Computed values

Crystal	Symmetry	System	Method	Electron affinity (EA) [eV]
Y2MnCrO6(10-1) surface	P21/c, no. 14	top layer 2 O, then O, from the bulk band edges	HSE06	3.33